Computed values

compound  space group  system  theory  remark  result
Cu3SbTe4  I-42m  -  PBEsol  -  electronic density of states near the Fermi level (within about 0.2 eV) 0.367 states/eV per atom
Ti2WAl3  Cmmm  -  mBEEF  -  electronic density of states near the Fermi level (within about 0.2 eV) 0.665 states/eV per atom
Mn2Co3Ni5  #123  lattice parameters set to Mn2Pt3Ni5 values  PBEsol  -  electronic density of states near the Fermi level (within about 0.2 eV) 1.241 states/eV per atom; spin polarization near the Fermi level -71.57 %; largest local spin magnetic moment μ_spin 3.534 Bohr magnetons
Pt3Ge  #140  at p = 9 GPa  r2SCAN  doubtful: the average over energy may be far from the value at the Fermi level itself, and can even change the other way  electronic density of states near the Fermi level (within about 0.2 eV) 0.224 states/eV per atom
Cu3InS6  #65  -  LDA  -  electronic density of states near the Fermi level (within about 0.2 eV) 0.691 states/eV per atom
Au5CoNi2  #139  lattice parameters set to Ir5CoNi2 values  PBEsol  doubtful  electronic density of states near the Fermi level (within about 0.2 eV) 0.911 states/eV per atom
V2W2Mo3  #12  -2.25% equibiaxial strain in (001)  r2SCAN  doubtful: the average over energy may be far from the value at the Fermi level itself, and can even change the other way  electronic density of states near the Fermi level (within about 0.2 eV) 0.487 states/eV per atom
titanium(II) oxide  #216  -  HSE06  -  electronic density of states near the Fermi level (within about 0.2 eV) 0.667 states/eV per atom; spin polarization near the Fermi level 42.39 %; largest local spin magnetic moment μ_spin 0.145 Bohr magnetons
Ge4SiC  P3m1  -  GAM  -  electronic density of states near the Fermi level (within about 0.2 eV) 0.083 states/eV per atom
TaMo2  #227  lattice parameters set to TaCr2 values  BLYP  -  electronic density of states near the Fermi level (within about 0.2 eV) 1.214 states/eV per atom
CdCoO2  #123  -  r2SCAN+SOC  -  electronic density of states near the Fermi level (within about 0.2 eV) 0.224 states/eV per atom; largest local spin magnetic moment μ_spin 2.685 Bohr magnetons; magnitude of the largest atomic orbital magnetic moment 0.027 Bohr magnetons
CaIr2Pb7  I4/mmm  -  rev-vdW-DF2  -  electronic density of states near the Fermi level (within about 0.2 eV) 0.568 states/eV per atom
HfTa2S2Se4  #156  -  HSE06+D3(BJ)  -  electronic density of states near the Fermi level (within about 0.2 eV) 0.386 states/eV per atom
Cu7Ag  #187  +0.75% equibiaxial strain in (10-10)  PBEsol  -  electronic density of states near the Fermi level (within about 0.2 eV) 0.346 states/eV per atom; strain-induced change in total energy 0.757 meV/atom; average in-plane stress (tensile positive) 1.358 GPa
Pd3Co4Ni  #6  -  SOGGA  -  electronic density of states near the Fermi level (within about 0.2 eV) 1.062 states/eV per atom; spin polarization near the Fermi level -72.34 %; largest local spin magnetic moment μ_spin 1.885 Bohr magnetons
GaB3N3P  Amm2  -  PBEsol  -  electronic density of states near the Fermi level (within about 0.2 eV) 0.309 states/eV per atom